{"formula": "La4N2Cl", "sg": "R-3m", "xc": "r²SCAN+rVV10", "crystallographic density Dx [g/cc]": 6.21, "energy relative to the most stable decomposition products [meV/atom]": 24, "cohesive energy (E_coh) [eV per atom]": 5.50, "total density of states (TDOS) at EF [per eV per atom]": 0.46}
{"formula": "CaC5H2O4N2·H2O", "sg": "P21/c", "xc": "DFT-r2SCAN", "crystallographic density Dx [g/cc]": 2.12, "energy relative to the most stable decomposition products [meV/atom]": 120, "cohesive energy (E_coh) [eV per atom]": 5.30}
{"formula": "scandium titanium nitride (ScTi2N2)", "sg": "Immm", "xc": "DFT-r2SCAN", "crystallographic density Dx [g/cc]": 4.54, "energy relative to the most stable decomposition products [meV/atom]": 49, "cohesive energy (E_coh) [eV per atom]": 6.29, "total density of states (TDOS) at EF [per eV per atom]": 0.51}
{"formula": "KIn4", "sg": "I4/mmm", "xc": "DFT-r2SCAN", "crystallographic density Dx [g/cc]": 5.53, "energy relative to the most stable decomposition products [meV/atom]": -39, "cohesive energy (E_coh) [eV per atom]": 2.34, "total density of states (TDOS) at EF [per eV per atom]": 0.25}
{"formula": "TaNiP", "sg": "Pnma", "xc": "DFT-r2SCAN", "crystallographic density Dx [g/cc]": 11.76, "energy relative to the most stable decomposition products [meV/atom]": 0, "cohesive energy (E_coh) [eV per atom]": 6.14, "total density of states (TDOS) at EF [per eV per atom]": 0.13}
{"formula": "MgCoGe2O6", "sg": "C2/c", "xc": "r²SCAN+U", "crystallographic density Dx [g/cc]": 4.91, "energy relative to the most stable decomposition products [meV/atom]": 8}
{"formula": "Ca-Al compound Ca13Al14", "sg": "C2/m", "xc": "r²SCAN+rVV10", "crystallographic density Dx [g/cc]": 2.16, "energy relative to the most stable decomposition products [meV/atom]": 3, "cohesive energy (E_coh) [eV per atom]": 3.31, "total density of states (TDOS) at EF [per eV per atom]": 0.50}
{"formula": "yttrium iridium germanide (Y2Ir2Ge)", "sg": "C2/c", "xc": "DFT-r2SCAN", "crystallographic density Dx [g/cc]": 10.49, "energy relative to the most stable decomposition products [meV/atom]": 5, "cohesive energy (E_coh) [eV per atom]": 6.22, "total density of states (TDOS) at EF [per eV per atom]": 0.66}
{"formula": "niobium nickel carbide (Nb3Ni3C)", "sg": "Fd-3m", "xc": "DFT-PBEsol", "crystallographic density Dx [g/cc]": 8.74, "energy relative to the most stable decomposition products [meV/atom]": 74, "total density of states (TDOS) at EF [per eV per atom]": 1.33}
{"formula": "zirconium niobium selenide (Zr3NbSe8)", "sg": "R-3m", "xc": "r²SCAN+rVV10", "crystallographic density Dx [g/cc]": 5.46, "energy relative to the most stable decomposition products [meV/atom]": 51, "cohesive energy (E_coh) [eV per atom]": 5.24, "total density of states (TDOS) at EF [per eV per atom]": 0.25}
{"formula": "Sc3AsS2", "sg": "Immm", "xc": "DFT-r2SCAN", "crystallographic density Dx [g/cc]": 4.07, "energy relative to the most stable decomposition products [meV/atom]": 7, "cohesive energy (E_coh) [eV per atom]": 5.43, "total density of states (TDOS) at EF [per eV per atom]": 0.46}
{"formula": "Li-Be-Al compound LiBe4Al", "sg": "F-43m", "xc": "DFT-r2SCAN", "crystallographic density Dx [g/cc]": 1.95, "energy relative to the most stable decomposition products [meV/atom]": 16, "cohesive energy (E_coh) [eV per atom]": 3.44, "total density of states (TDOS) at EF [per eV per atom]": 0.13}
{"formula": "Lu-Ni-Sn compound LuNiSn2", "sg": "C2/m", "case": "non-spin-polarized", "xc": "DFT-r2SCAN", "crystallographic density Dx [g/cc]": 9.06, "cohesive energy (E_coh) [eV per atom]": 4.26, "total density of states (TDOS) at EF [per eV per atom]": 0.347}
{"formula": "Rh-Zn compound RhZn4", "sg": "I4/m", "xc": "DFT-r2SCAN", "crystallographic density Dx [g/cc]": 8.89, "energy relative to the most stable decomposition products [meV/atom]": 40, "cohesive energy (E_coh) [eV per atom]": 2.55, "total density of states (TDOS) at EF [per eV per atom]": 0.31}
{"formula": "monoclinic aluminum niobate", "xc": "DFT-r2SCAN", "crystallographic density Dx [g/cc]": 4.31, "cohesive energy (E_coh) [eV per atom]": 6.60}
{"formula": "rubidium strontium iodide (Rb2Sr3I8)", "sg": "R-3m", "xc": "DFT-r2SCAN", "crystallographic density Dx [g/cc]": 3.50, "energy relative to the most stable decomposition products [meV/atom]": 10, "cohesive energy (E_coh) [eV per atom]": 3.19}
{"formula": "InSiTe3", "sg": "R-3", "xc": "rev-vdW-DF2", "crystallographic density Dx [g/cc]": 5.59, "energy relative to the most stable decomposition products [meV/atom]": -42}
{"formula": "ordered TlTe0.5S1.5", "sg": "Pnma", "xc": "r²SCAN+rVV10", "crystallographic density Dx [g/cc]": 6.44, "energy relative to the most stable decomposition products [meV/atom]": -34, "cohesive energy (E_coh) [eV per atom]": 3.02}
{"formula": "palladium diphosphide", "sg": "C2/c", "xc": "DFT-r2SCAN", "crystallographic density Dx [g/cc]": 5.52, "energy relative to the most stable decomposition products [meV/atom]": -166, "cohesive energy (E_coh) [eV per atom]": 4.12, "experiment": "density 5.638 g/cm³ (x-ray)"}
{"formula": "TiNi2", "sg": "I4/mmm", "xc": "DFT-r2SCAN", "crystallographic density Dx [g/cc]": 7.52, "energy relative to the most stable decomposition products [meV/atom]": 68, "cohesive energy (E_coh) [eV per atom]": 5.04, "total density of states (TDOS) at EF [per eV per atom]": 0.78}
{"formula": "Ta3W13", "sg": "Amm2", "xc": "DFT-r2SCAN", "crystallographic density Dx [g/cc]": 18.78, "energy relative to the most stable decomposition products [meV/atom]": 11, "cohesive energy (E_coh) [eV per atom]": 8.04, "total density of states (TDOS) at EF [per eV per atom]": 0.34}
{"formula": "hafnium nickel phosphide (HfNi4P2)", "sg": "P42/mnm", "xc": "DFT-r2SCAN", "crystallographic density Dx [g/cc]": 9.46, "energy relative to the most stable decomposition products [meV/atom]": -19, "cohesive energy (E_coh) [eV per atom]": 5.34, "total density of states (TDOS) at EF [per eV per atom]": 0.77}
{"formula": "TiS2", "sg": "P-3m1", "case": "no spin", "xc": "DFT-r2SCAN", "crystallographic density Dx [g/cc]": 3.07, "cohesive energy (E_coh) [eV per atom]": 5.01, "experiment": "TiS2 (C6, P-3m1): density 3.27 g/cm³; TiS2 (P-3m1): cohesive energy 4.94 eV per atom (heats of formation)"}
{"formula": "NaSrAsS4", "sg": "Ama2", "xc": "r²SCAN+rVV10", "crystallographic density Dx [g/cc]": 3.04, "energy relative to the most stable decomposition products [meV/atom]": -25, "cohesive energy (E_coh) [eV per atom]": 3.78}
{"formula": "hafnium molybdenum nitride (HfMoN)", "sg": "P4/nmm", "xc": "DFT-r2SCAN", "crystallographic density Dx [g/cc]": 12.15, "energy relative to the most stable decomposition products [meV/atom]": 35, "cohesive energy (E_coh) [eV per atom]": 6.87, "total density of states (TDOS) at EF [per eV per atom]": 0.35}
{"formula": "anti-Ruddlesden-Popper Sr4Sb2O", "sg": "I4/mmm", "xc": "DFT-r2SCAN", "crystallographic density Dx [g/cc]": 4.72, "energy relative to the most stable decomposition products [meV/atom]": -72, "cohesive energy (E_coh) [eV per atom]": 3.98}
{"formula": "titanium vanadium oxide (Ti15VO24)", "sg": "P1", "xc": "r²SCAN+U", "crystallographic density Dx [g/cc]": 4.44, "energy relative to the most stable decomposition products [meV/atom]": 9}
{"formula": "silver gallium telluride", "sg": "I-42d", "xc": "r²SCAN+rVV10", "crystallographic density Dx [g/cc]": 5.96, "cohesive energy (E_coh) [eV per atom]": 3.10, "experiment": "density 6.08 g/cm³ (chalcopyrite, 298 K), cohesive energy 2.81 eV per atom (heat of atomization)"}
{"formula": "ordered ZrSe1.5S1.5", "sg": "Pm", "xc": "r²SCAN+rVV10", "crystallographic density Dx [g/cc]": 4.67, "energy relative to the most stable decomposition products [meV/atom]": 50, "cohesive energy (E_coh) [eV per atom]": 4.97}
{"formula": "Ce-Ni-Ga compound Ce3Ni6Ga5", "sg": "Immm", "xc": "DFT-r2SCAN", "crystallographic density Dx [g/cc]": 8.26, "energy relative to the most stable decomposition products [meV/atom]": 10, "cohesive energy (E_coh) [eV per atom]": 4.41, "total density of states (TDOS) at EF [per eV per atom]": 0.84}
{"formula": "ErNbSi", "sg": "I4/mmm", "xc": "DFT-r2SCAN", "crystallographic density Dx [g/cc]": 7.92, "energy relative to the most stable decomposition products [meV/atom]": 36, "total density of states (TDOS) at EF [per eV per atom]": 0.65}
{"formula": "Ge2Se3", "sg": "R-3m", "xc": "r²SCAN+rVV10", "crystallographic density Dx [g/cc]": 5.74, "energy relative to the most stable decomposition products [meV/atom]": 75, "cohesive energy (E_coh) [eV per atom]": 3.45, "total density of states (TDOS) at EF [per eV per atom]": 0.44}